{"compound": "AlAs:S (F-43m, N_S = 3.4×10²⁰ cm⁻³, 1.56% of As sites)", "system": "periodically repeated neutral dopants, lattice constants fixed at the undoped r2SCAN values, no SOC", "method": "TASK on r²SCAN geometries", "remark": "not checked against measurements", "dopant-induced VB edge shift (host-core reference) [eV]": -0.021, "band-unfolding weight of the VBM state [%]": 97, "S-projected weight of the valence-band edge [%]": 0.2, "ΔE_CBM (doped minus undoped, host cores aligned) [eV]": -0.052, "band-unfolding weight of the CBM state [%]": 98, "CBM weight on S [%]": 1.9}
{"compound": "SiO2", "system": "Si primary knock-on atom (PKA), 180-atom α-quartz-type supercell at 0 K, 35.7 eV transferred to a primary knock-on atom with 4 bonded O neighbors, impulse tilted approx. 3° from [11-20] and 56° from the direction toward one of them, Si atom at forward distance 4.9 Å and perpendicular distance 0.3 Å, individual trajectory", "method": "r²SCAN molecular dynamics", "time of maximum potential energy [fs]": 51.6, "PKA displacement at the potential energy maximum [Å]": 4.04, "d_min(O–O) reached in the cell [Å]": 2.14, "closest approach between any oxygen atom and any silicon atom in the cell [Å]": 1.38, "d_min(Si–Si) reached in the cell [Å]": 2.25}
{"compound": "hydroxylated (-111) surface of monoclinic HfO2 (2.3 terminal OH/nm², 2.3 bridging OH/nm², 2.3 H2O/nm²)", "system": "C atom (bonded to H, N and C; one of 2 alike) of intact adsorbed pyridine, surface coverage 0.76 nm⁻²", "method": "HSE06 ΔSCF on r²SCAN+rVV10 geometries", "remark": "its lab check passed, but had no case like this", "C 1s BE (vs. E_vac of the adsorbate-free surface, one-point calibration to experiment) [eV]": 291.17}
{"compound": "θ-Al2O3", "space_group": "C2/m", "system": "Si on Al's site next to Si on Al's site, charge +1, spin 1/2, on the Al site with 4 O at a mean 1.77 Å and the Al site with 4 O at a mean 1.77 Å, about Cs symmetry, nucleus: Al with 6 O at 1.85 to 1.99 Å, 3.28 Å from the atom with the most spin, mean of 2 alike", "method": "DD-PBE0 on HSE06 geometries", "remark": "this charge is never the stable one", "aluminum-27 nuclear quadrupole coupling eQV_zz/h [MHz]": 4.24, "net unpaired spin inside the atomic Voronoi polyhedron [electrons]": 0.007}
{"compound": "amorphous In-Ga-Zn oxide (In:Ga:Zn = 1:1:2)", "system": "Ga atom (bonded to 4 O; 3.52 Å from the defect) at interstitial H (charge -1; as H on metal; nearest metals Zn at 1.8 Å, Zn at 1.8 Å, Zn at 2.5 Å, Zn at 2.7 Å and In at 3.0 Å)", "method": "r²SCAN", "remark": "such values missed their lab check; a learned potential made the glass; usually not the lowest form at this charge", "⁷¹Ga NMR quadrupolar coupling parameter C_Q [MHz]": -11.5, "quadrupole asymmetry parameter η": 0.81}
{"compound": "a-Si3N4 with 4.3 NH2/nm² and 4.3 NH/nm²", "system": "etch step (*N)2(*NH)Si(OH) + H2O(g) → (*N)2Si(OH)2···*NH2 (H2O adding across the Si-N back bond (to *NH)), Si bound before reaction to one O (1.64 Å) and three N (1.71, 1.79 and 1.86 Å), 1.16 nm² in-plane cell", "method": "rev-vdW-DF2//r²SCAN+rVV10", "remark": "r2SCAN+rVV10 missed its lab check on barriers; its edge-sharing tetrahedra may be unusually reactive; one patch of a glass that a learned potential made; one site of one small amorphous model; other bonds change too; the surface is metastable, as it has a lower form", "E(TS) − E(adsorbed reactants) [eV]": 1.97, "relative TS energy (separated reactants = 0) [eV]": 1.29, "activation energy of the reverse reaction [eV]": 2.28}
{"compound": "abstraction reaction Nb(CH3)3Cl2 + H → Nb(CH2)(CH3)2Cl2 + H2 in the gas phase", "method": "transition-state theory with Eckart tunneling on r²SCAN-D4//ωB97X-D3(BJ)", "remark": "not checked against measurements", "log10(k∞/cm³ molecule⁻¹ s⁻¹) at 100 °C": -10.0, "log10(k∞/cm³ molecule⁻¹ s⁻¹) at 200 °C": -10.0, "log10(k∞/cm³ molecule⁻¹ s⁻¹) at 300 °C": -10.0, "log10(k∞/cm³ molecule⁻¹ s⁻¹) at 400 °C": -10.0}
{"compound": "a-WO3", "system": "reaction W-O + NH3 → W-NH2 + H-O of one molecule with one W-O bond, min. found across such bonds", "method": "rev-vdW-DF2 on r²SCAN+rVV10 geometries", "remark": "the same calculation in r2SCAN+rVV10 missed its lab check on reaction energies; a learned potential made the glass; its cells are open ones, with large voids; the search is unsure in glasses with a metal", "ΔrE relative to the infinitely separated molecule and glass, negative if exoergic [eV]": -0.63}
{"compound": "phenol adsorbed on bare monoclinic ZrO2(-111)", "system": "coverage 0.75 per nm², reacted: split into C6H5O (on Zr) and H (on O), 1 O-H bond opened", "method": "RPBE-D3//r²SCAN+rVV10", "remark": "other products may be lower", "reactive adsorption energy E_ads vs. gas-phase adsorbate (more negative = stronger binding) [eV]": -1.74}